r²SCAN gives Sc2Rh5B2P in P4/mbm a NN Rh–B separation of 2.22 Å, a NN Rh–P separation of 2.56 Å and a NN Sc–B separation of 2.58 Å. r²SCAN predicts that Zn4AuPt2 in Cmmm has a mean Bader atomic volume of platinum of 20.0 Å3, a mean Bader atomic volume of gold of 20.9 Å3 and a mean Bader atomic volume of zinc of 12.4 Å3. r²SCAN gives Al4NiLaGe2 in R-3m a density of states at the Fermi level of 0.18 per eV per atom. r²SCAN+rVV10 predicts that MnYBa3S6 in R-3c has a free-carrier plasma frequency of 1.06 eV, a root-mean-square Fermi velocity of 1.93 ×10⁵ m/s, an interconnect figure of merit ρλ of 85.5 ×10⁻¹⁶ Ω m², a min. plasma freq. of 1.02 eV, a largest intraband plasma frequency of 1.08 eV and a product of resistivity and electron mean free path along the most favourable axis of 83.1 ×10⁻¹⁶ Ω m².